Calculated properties

Formula	Symmetry	Method	Result
cubic Cs2PtF6	Fm-3m, cubic	DFT (PBEsol)	Hill shear modulus 7.38 GPa; Hill-averaged Young's modulus 19.35 GPa; elastic constant C11 27.15 GPa; elastic constant C12 12.07 GPa; elastic constant C44 7.27 GPa
rhombohedral MgVN2	R-3m, rhombohedral	MACE-MPA-0 (machine-learned potential)	Hill shear modulus 104.8 GPa; Hill-averaged Young's modulus 260.9 GPa; elastic constant C11 315.9 GPa; elastic constant C12 98.35 GPa; elastic constant C13 95.26 GPa; elastic constant C33 327.4 GPa
tetragonal ZrAu2Zn	P4/mmm, tetragonal	MACE-MPA-0 (machine-learned potential)	Hill shear modulus 35.01 GPa; Hill-averaged Young's modulus 95.65 GPa; elastic constant C11 138.2 GPa; elastic constant C12 113.2 GPa; elastic constant C13 105.2 GPa; elastic constant C33 148.7 GPa
rhombohedral MgB2GeO6	R-3, rhombohedral	MACE-MPA-0 (machine-learned potential)	Hill shear modulus 101.4 GPa; Hill-averaged Young's modulus 250.9 GPa; elastic constant C11 387.3 GPa; elastic constant C12 103.7 GPa; elastic constant C13 62.94 GPa; elastic constant C33 244.4 GPa